GeB2Se5 (Cmcm) by r2SCAN+rVV10 -> ΔHf -0.14 eV/atom
CrRuTe3 (Pm) by r2SCAN+rVV10 -> ΔHf -0.34 eV/atom
Sc4Ge4NO2F27 (Pm) by r2SCAN+rVV10 -> ΔHf -3.08 eV/atom
GeV3OS4 (P-1) by r2SCAN+rVV10 -> ΔHf -1.21 eV/atom
TiFeAl (Cmcm) by DFT (r2SCAN) -> ΔHf -0.34 eV/atom
Mo3B (Pnma) by DFT (r2SCAN) -> ΔHf -0.17 eV/atom
Ca3IrO5 (Pmma) by r2SCAN+rVV10 -> ΔHf -2.50 eV/atom
Ca2SnS4 (Pbam) by r2SCAN+rVV10 -> ΔHf -1.63 eV/atom
MnRuGa6 (Cmmm) by DFT (r2SCAN) -> ΔHf -0.23 eV/atom
Al6Ge (Amm2) by DFT (r2SCAN) -> ΔHf 0.01 eV/atom
BaW2O7 (P2_1/c) by DFT (r2SCAN) -> ΔHf -2.63 eV/atom
AlTa3N6 (Cm) by DFT (r2SCAN) -> ΔHf -1.23 eV/atom
C13H2 (P-1) by r2SCAN+rVV10 -> ΔHf 0.01 eV/atom
CuAl2Sn2P5 (I4/mmm) by r2SCAN+rVV10 -> ΔHf -0.06 eV/atom
PtWCl6 (P2/m) by r2SCAN+rVV10 -> ΔHf -0.82 eV/atom
CdTe (Pbca) by HSE06+D3 -> ΔHf -0.43 eV/atom; vs experiment: CdTe (F-43m): formation enthalpy -92 kJ/mol (298 K)
BaCaB4C4 (P2/c) by DFT (r2SCAN) -> ΔHf -0.32 eV/atom
GaIrWO6 (P4_2nm) by r2SCANh -> ΔHf -1.76 eV/atom
AlPO4 (Cmcm) by DFT (r2SCAN) -> ΔHf -2.77 eV/atom; vs experiment: AlPO4 (phase not stated): formation enthalpy -1733.8 kJ/mol (single crystal, 298 K)
Ti4BeB2 (P21/c) by DFT (r2SCAN) -> ΔHf -0.46 eV/atom
MgZnPt2S4 (P-4m2) by r2SCAN+rVV10 -> ΔHf -0.76 eV/atom
TaMn2B4 (Immm) by DFT (r2SCAN) -> ΔHf -0.60 eV/atom
Y2CoSnO6 (P31m) by r2SCAN+U+rVV10 -> ΔHf -2.70 eV/atom
MgWN2 (R3m) by DFT (r2SCAN) -> ΔHf -1.06 eV/atom